Computed values

HSE06 ΔSCF on r²SCAN+rVV10 geometries run on amorphous Al2O3 with 7.2 OH per nm², C atom (bonded to 2 O and C) of intact adsorbed acetic acid, coverage 0.90 per nm² (remark: one small patch, and a learned potential made the glass; the surface is metastable, as it has a lower form; less sure, as electrons probably drifted into a level that the hole pulls down) finished: C 1s BE (vs. E_vac of the adsorbate-free surface, one-point calibration to experiment) = 295.46 eV
r²SCAN ΔSCF on r²SCAN+rVV10 geometries run on bare (-111) surface of monoclinic ZrO2, F atom (bonded to 3 Zr of the surface) of reacted F2 (split into 2 × F (on Zr)), areal coverage of 0.75 per square nanometer (remark: not checked against measurements; other products may be lower) finished: F 1s binding energy minus that of F bonded to F in gaseous F2 = -6.40 eV, initial-state (IS) contribution to the F 1s core-electron binding energy (CEBE) shift from F bound to another F atom in gaseous F2 = -3.25 eV, final-state term of the F 1s CLS (ref. F bound to F in gas-phase F2) = -3.15 eV
CCSD(T)//ωB97X-D3(BJ) run on the gas-phase ion-pair formation e⁻ + PFBr2 → PBr2⁺ + F⁻ + e⁻ (remark: not checked against measurements) finished: thermochemical onset at 0 K = 9.93 eV
PBE0-D3(BJ)/SMD//B3LYP-D4 with no outer waters run on the aqueous equilibrium [Cr(H2O)6]³⁺ + C4H4O6²⁻ ⇌ [Cr(C4H4O6)(H2O)4]⁺ + 2 H2O, ligand, in any protonation state: L-tartrate (remark: the same calculation in ωB97M-V/SMD missed its lab check; the method's mean absolute error on like measurements is 8.8 log units) finished: decadic logarithm of the complexation constant at 25 °C = 23.3
DD-PBE0 + transition-state theory with r²SCAN prefactors run on amorphous gallium zinc oxide (Ga:Zn = 2:1 in atomic ratio) with interstitial hydrogen, mean of the values at the individual sites (remark: a learned potential made the glass; not checked against measurements) finished: log10 of the proton hop rate (s⁻¹) to another O, lowest-barrier hop, charge state +1, 100 °C = 4.3, log10 of the proton hop rate (s⁻¹) to another O, lowest-barrier hop, charge state +1, 250 °C = 6.8, log10 of the proton hop rate (s⁻¹) to another O, lowest-barrier hop, charge state +1, 400 °C = 8.1
harmonic transition-state theory on RPBE//rev-vdW-DF2 run on the reaction Mo(NH)F* + H* → Mo(NH)* + HF* on Mo/N-terminated β-Mo2N(001) (remark: the program warned about an electronic state; the barrier may be far too high, as the path may not begin at the reactant's lowest pose) finished: log10 of the reverse rate constant in s⁻¹ at 300 °C, per site at unit coverages = 11.3
scalar-relativistic PBE0 run on single gas-phase pair of neutral F and Sn atoms, lowest electronic state found, relative to the separated-atom limit (remark: not checked against measurements) finished: interaction energy at a separation of 0.5 Å = 900.5 eV, interaction energy at a separation of 0.6 Å = 504.3 eV, interaction energy at a separation of 0.7 Å = 297.6 eV, interaction energy at a separation of 0.8 Å = 183.8 eV, interaction energy at a separation of 0.9 Å = 116.8 eV, interaction energy at a separation of 1 Å = 73.23 eV
PBEsol + Landauer transport run on 15 atomic planes of N-terminated cubic (rock-salt) TiN(111) sandwiched between two fcc Rh(111) electrodes, films in order from the bottom, supercell of 9/7/9 surface cells, strained ≤ 1.2% to match, close-packed rows of each film at 19° then 19° to those of the film below, lower and upper leads as twin variants (remark: the same calculation in r2SCAN missed its lab check on sharp joins of pure metals; an idealized interface) finished: area-specific resistance = 2.22 fΩ m², mean reflection coefficient for electrons = 82.9 %, G/A (Landauer) = 0.3734 ×10¹⁵ S/m²
rev-vdW-DF2//r²SCAN+rVV10 run on Si(111) with every top Si atom bearing a single H, etch step (*Si)SiBr3 + Br(g) → *Si• + SiBr4(g) (Br• breaking the last Si-Si back bond), 1.15 nm² supercell (remark: not checked against measurements; its electronic state is in doubt; without the halogen atom's spin-orbit coupling) finished: reaction energy from the separated reactants to the adsorbed products, before desorption = -1.22 eV
rev-vdW-DF2 run on dissociation of adsorbed SiI2 into SiI* and I* on Si-terminated t-MoSi2(112) (tetragonal) (remark: this method missed its lab check; a pose with a barely broken bond is lower) finished: Ea from the adsorbed reactant = 0.04 eV
PBEsol ΔSCF on r²SCAN+rVV10 geometries run on pristine ruthenium (0001) substrate, surface Ru atom (bonded to 9 Ru, and to Cl of the adsorbate; level with the adsorbate-free surface's top heavy atom) beside intact adsorbed SiMe3Cl, areal coverage of 0.99 per square nanometer (remark: its lab check passed, but had no case like this; at best metastable, as a reacted form is lower) finished: Ru 3d5/2 core-electron binding energy (CEBE) from EF on a scale anchored to one measured line = 279.76 eV, Ru 3d5/2 chemical shift referenced to the substrate's own Ru 3d5/2 line = -0.23 eV
DFT (PBEsol) run on zb-GaN:Nd with Nd on 8.33% of cation sites, fully relaxed Ga44Nd4N48 supercell, one special quasi-random structure (remark: not checked against measurements) finished: lattice parameter a = 4.573 angstrom
hybrid DFT (HSE06) run on zinc-blende SiGe in F-43m, interstitial W, an ordered alloy, in its lowest form at each charge (remark: not checked against measurements) finished: change in charged-state formation energy at EF = VBM, q = +1, hydrostatic ΔV/V = -1.5% = 56 meV, change in charged-state formation energy at EF = VBM, q = +1, hydrostatic ΔV/V = +1.5% = -51 meV, ΔEf at -2% biaxial strain in the (001) plane, lowest-energy defect orientation, q = +1, EF = E_VBM = 197 meV, ΔEf at +2% biaxial strain in the (001) plane, lowest-energy defect orientation, q = +1, EF = E_VBM = 87 meV, strain-induced shift in formation energy for the lowest-energy defect orientation, uniaxial stress along [110], -1% strain, q = +1, EF = E_VBM = 90 meV, strain-induced shift in formation energy for the lowest-energy defect orientation, uniaxial stress along [110], +1% strain, q = +1, EF = E_VBM = 15 meV
RPBE run on a 3-atom Au cluster on bare ZrN(100), lowest form found, unreacted with the surface (remark: the same calculation in r2SCAN+rVV10 missed its lab check; the program warned about an electronic state) finished: dissociation energy for loss of one atom as an isolated adatom = -0.14 eV
PBE0-D3(BJ)/SMD//B3LYP-D4 run on aqueous cleavage of the Ti-N bond of Ti(OOH)(OH)2-NHTi(OH)3 (a cluster model of titanium nitride in peroxide) by OH⁻, with 3 extra water molecules treated explicitly, 1 mol L⁻¹ etchant, via hydrolysis (remark: this method missed its lab check; the change with temperature is unreliable; the metal has fewer neighbors than in many solids, so may react far more easily than its film; the metal may hold too few waters; ωB97M-V's barriers on metals are below measured ones; forms with a further bridge, which can be much lower, were left out) finished: log10 of the reaction rate per bond in 1/s from the Eyring equation at 80 °C with 1 M etchant = 11.6
harmonic transition-state theory on optB88-vdW//rev-vdW-DF2 run on the reaction CH3N(C)CH2* → CH3N(C)CH* + H* on Co(0001) (remark: the same calculation in rev-vdW-DF2 missed its lab check on barriers) finished: log10 of the rate constant of the forward reaction in s⁻¹ at 200 °C = 8.4, log10 of the rate constant of the forward reaction in s⁻¹ at 300 °C = 9.3, log10 of the rate constant of the forward reaction in s⁻¹ at 400 °C = 9.9, log10 of the reverse rate constant in s⁻¹ at 300 °C, per site at unit coverages = 8.7